Simulation summary

Ta3CSe3, neutral C vacancy in a sheet, 28 atoms/cell by BEEF-vdW -> electron work function 5.1 eV
Sn6AsTe3S2 [C2/m] by MACE-MPA-0 (machine-learned potential) -> heat of formation -0.3 eV atom⁻¹
Zr2Ta2AlC3 [P3m1], B substituting for C (site 4 of 6), 1 in 24 by PBEsol -> substitution energy E_sub 0.6 eV
Zn2Ca2Sr5Ba3 [Imm2] by rev-vdW-DF2 (remark: doubtful: it includes the strain energy of another functional's geometry) -> heat of formation -0.1 eV atom⁻¹